When thermal atomic layer deposition of PtSi from sequential Pt(PF$_3$)$_4$ and SiH$_2$I$_2$ pulses on the silicon-terminated PtSi(011) surface (lattice parameters b < a < c) (doses: 10 Pa for 2 s then 100 Pa for 10 s, with 5 s purges) is calculated with a mean-field microkinetic model on optB88-vdW//rev-vdW-DF2 (worse than guessing on published processes) (remark: this model missed its lab check; growth from the precursor alone may be false; saturation is unsure, as dense layers rebuild the surface; unlimited, CVD-like growth from an endless supply of gas, off the film's composition, with solid PtP2 favoured), the net Pt growth per cycle (300 °C) is 6.2 atoms/nm² and the net Si growth per cycle (300 °C) is 0.033 atoms/nm².